DFT results

formula; symmetry; case; method; remark; result
SrHf5; P2/m, No. 10; -; PBEsol; -; density of states within about 0.2 eV of the Fermi level 1.243 states/eV per atom
Ta3Mo2(010) surface; Fmmm, No. 69; 6.9 Å thin film; r²SCAN+rVV10; -; density of states within about 0.2 eV of the Fermi level 1.033 states/eV per atom
RuCoSi4(110) surface; C2/m, No. 12; 7.1 Å thin film; PBE; -; density of states within about 0.2 eV of the Fermi level 0.464 states/eV per atom
Ag3Zn; Pm-3m; (111) surface, 9.2 Å film; PBE; doubtful; density of states within about 0.2 eV of the Fermi level 0.342 states/eV per atom
TaWMoS6; Cm, No. 8; 2D sheet, layer count 1; PBE+D3(BJ); -; density of states within about 0.2 eV of the Fermi level 0.361 states/eV per atom
SbGa2P2As; Imm2; (100) surface, 7.8 Å film; PBE; doubtful; density of states within about 0.2 eV of the Fermi level 0.142 states/eV per atom
LaNi2P2(100) surface; I4/mmm, No. 139; 8.0 Å thin film; PBE; -; density of states within about 0.2 eV of the Fermi level 0.736 states/eV per atom
Heusler ScCu2In(110) surface; -; 6.7 Å thin film; PBE; -; density of states within about 0.2 eV of the Fermi level 0.640 states/eV per atom
palladium diarsenide; I4/mmm, No. 139; 2D sheet, 2L; LDA; doubtful; density of states within about 0.2 eV of the Fermi level 0.400 states/eV per atom
SrAuSi3(100) surface; I4mm, No. 107; 4.5 Å thin film; PBE; doubtful; density of states within about 0.2 eV of the Fermi level 0.503 states/eV per atom
AuCu3Sn4(10-10) surface; P-3m1, No. 164; 7.4 Å thin film; PBE; -; density of states within about 0.2 eV of the Fermi level 0.553 states/eV per atom
Ti2CN(100) surface; Pmmn, No. 59; 6.0 Å thin film; PBEsol; -; density of states within about 0.2 eV of the Fermi level 0.572 states/eV per atom
gray antimony (Sb); -; -; PW91; doubtful; density of states within about 0.2 eV of the Fermi level 0.084 states/eV per atom
FeAl; Pm-3m; (110) surface, 8.2 Å film; r2SCAN; -; "density of states within about 0.2 eV of the Fermi level 0.647 states/eV per atom; spin polarisation near the Fermi level -35.14 %; largest spin moment on one atom 2.621 μB"
Hf3Ge2(100) surface; P4/mbm, No. 127; 10.6 Å thin film; PBEsol; -; density of states within about 0.2 eV of the Fermi level 0.881 states/eV per atom
Fe3Co; Pmma, No. 51; -; LDA; -; "density of states within about 0.2 eV of the Fermi level 0.691 states/eV per atom; spin polarisation near the Fermi level 5.57 %; largest spin moment on one atom 2.648 μB"